{"compound": "ScBi2SbTe6", "space_group": "Pm, no. 6", "system": "sheet, 1 monolayer", "method": "rVV10", "ΔE_f [eV per atom]": -0.34}
{"compound": "TaWN", "space_group": "P4/nmm, no. 129", "system": "zirconium-for-tantalum substitution, 1 in every 8 substituted", "method": "r2SCAN+SOC", "substitution energy [eV]": -1.26}
{"compound": "Ir2CuZn(110) surface", "space_group": "P4mm, no. 99", "system": "3.8-Å-thick slab", "method": "BEEF-vdW", "remark": "doubtful: it includes the strain energy of another functional's geometry", "surface energy σ [J m-2]": 2.09}
{"compound": "InGaAsSb", "space_group": "Pmm2, no. 25", "system": "neutral antisite arsenic on the gallium sublattice (site 1 of 3), 24 atoms/cell", "method": "r2SCAN meta-GGA", "mean outward displacement of first-shell atoms from the defect site [Å]": 0.107, "maximum host-atom displacement Δr_max [Å]": 0.145}
{"compound": "Pd9AuSn2", "space_group": "P4/mmm, no. 123", "method": "r2SCAN meta-GGA", "density of states within about 0.4 eV of the Fermi energy [states/eV per atom]": 0.730}
{"compound": "La2Cd2PSbO2", "space_group": "P4mm, no. 99", "system": "tin-for-antimony substitution, 1 in every 4 substituted", "method": "AM05", "remark": "doubtful", "computed widest DOS gap near the Fermi level E_F [eV]": 0.429}
{"compound": "V5Al4(110) surface", "space_group": "I4/mmm, no. 139", "system": "12.2-Å-thick slab", "method": "HSE06 hybrid DFT", "E_vac − E_F [eV]": 4.68}
{"compound": "Fe12Ir2AlSn", "space_group": "P2/m, no. 10", "method": "r2SCAN meta-GGA", "density of states within about 0.4 eV of the Fermi energy [states/eV per atom]": 0.517, "degree of spin polarisation around E_F [%]": -30.89, "maximum spin magnetic moment on a single atom [μ_B]": 3.050, "energy of mixing ΔE_mix (reference states: Fe6IrAl and Fe6IrSn, both in space group R-3m) [meV per atom]": 2.667}
{"compound": "Mg6Pd2Zn", "space_group": "P-3m1, no. 164", "method": "DFT (PBEsol)", "ΔE_f [eV per atom]": -0.34}
{"compound": "alpha-NiMoO4", "space_group": "C2/m", "system": "Nb substituting for Mo (site 1 of 2), 1 in 4", "method": "LDA+U+SOC", "net spin magnetization integrated over the cell [μ_B]": 6.976, "maximum spin magnetic moment on a single atom [μ_B]": 1.740, "largest magnitude of the atomic orbital moment μ_L [μ_B]": 0.240}
{"compound": "diamond (carbon)", "system": "substitutional chlorine dopant, 1 in every 54 substituted", "method": "HSE03", "remark": "doubtful", "net spin magnetization integrated over the cell [μ_B]": 0.500, "maximum spin magnetic moment on a single atom [μ_B]": 0.060}
{"compound": "ordered Ga0.25Al0.75As", "space_group": "R3m, no. 160", "system": "neutral vacancy on the arsenic sublattice (site 6 of 8), 48-atom cell, μ_i = μ_i(pure element)", "method": "HSE06 hybrid DFT", "remark": "doubtful: it includes the strain energy of another functional's geometry", "E_f [eV]": 4.62}
{"compound": "B1 titanium carbide", "system": "sulfur-for-carbon substitution, 1 in every 27 substituted", "method": "MS0", "remark": "doubtful: it includes the strain energy of another functional's geometry", "substitution energy [eV]": -0.32}
{"compound": "BaScAuSe3", "space_group": "P21/m, no. 11", "method": "r2SCAN meta-GGA", "hole effective mass (harmonic mean over directions) [m_0]": 0.392}
{"compound": "FeZn2(001) surface", "space_group": "I41/amd, no. 141", "system": "21.8-Å-thick slab", "method": "HSE06 hybrid DFT", "computed bandgap [eV]": 0.00}
{"compound": "La3InGa", "space_group": "Fmmm, no. 69", "method": "OFR2", "density of states within about 0.4 eV of the Fermi energy [states/eV per atom]": 0.919}
{"compound": "Nb3Ru4Al", "space_group": "P4/mmm", "system": "(110) surface, 6.5 Å film", "method": "r2SCAN meta-GGA", "E_vac − E_F [eV]": 4.54}
{"compound": "ordered PbS0.25Se0.75(010) surface", "space_group": "C2/m, no. 12", "system": "6.4-Å-thick slab", "method": "r2SCAN meta-GGA", "surface energy σ [J m-2]": 0.52}
{"compound": "CuZnCdInS4", "space_group": "I-4, no. 82", "method": "PET-OMat-S (machine-learned potential)", "Voigt–Reuss–Hill shear modulus [GPa]": 25.15, "Young's modulus (Voigt–Reuss–Hill average) [GPa]": 66.57, "highest Γ-point phonon frequency of the simulation cell [1/cm]": 303.4, "energy of mixing ΔE_mix (reference states: CuCd2InS4 and CuZn2InS4, both in space group I-42m) [meV per atom]": 0.667, "Poisson's ratio (Hill)": 0.324, "longitudinal acoustic velocity (polycrystalline average) [km/s]": 4.626}
{"compound": "YNi4As2", "space_group": "P42/mnm", "method": "DFT-LDA", "density of states within about 0.4 eV of the Fermi energy [states/eV per atom]": 0.764}
{"compound": "Hf4NbMoC5N", "space_group": "P1, no. 1", "method": "PET-MAD-S 1.6 (machine-learned potential)", "ΔE_f [eV per atom]": -0.87}
{"compound": "palladium monotelluride", "space_group": "R-3m, no. 166", "system": "neutral hydrogen interstitial, Te-rich environment, 28 atoms per supercell", "method": "vdW-DF-cx", "remark": "doubtful: it includes the strain energy of another functional's geometry", "E_f [eV]": 0.89}
{"compound": "NbWSi2C4", "space_group": "P3m1, no. 156", "method": "vdW-DF-C09", "density of states within about 0.4 eV of the Fermi energy [states/eV per atom]": 0.370}
{"compound": "Y2ZrInC", "space_group": "P4/mmm", "system": "Zn substituting for In, 1 in 6", "method": "DFT (PBEsol)", "density of states within about 0.4 eV of the Fermi energy [states/eV per atom]": 0.484}